Computed values

a-InGaZnO4 (low density, 5.53 g/cc), O atom (neighbours Ga at 1.87 Å (which has 4 O), Zn at 1.95 Å (3 O), Zn at 2.05 Å (4 O), In at 2.38 Å (6 O); 3.64 Å from the defect) at an O vacancy holding one H (charge -1; as H on metal; the missing O was bonded to 1 Ga and 2 Zn; nearest metals Ga at 1.8 Å, Zn at 2.1 Å, Zn at 2.6 Å, In at 2.9 Å and Ga at 3.1 Å); HSE06 ΔSCF on r2SCAN geometries (remark: not checked against measurements; a learned potential made the glass; the structure isn't a minimum in HSE06; it may ionize in a larger cell; metals trap two of the electrons, and in HSE06 such forms are almost never as stable as charge +1; includes a lasting rearrangement of the glass; without the cell's charged background, about 0.2 eV higher per unit of positive charge); oxygen 1s core-level binding energy minus its mean value in the film without defects: 0.42 eV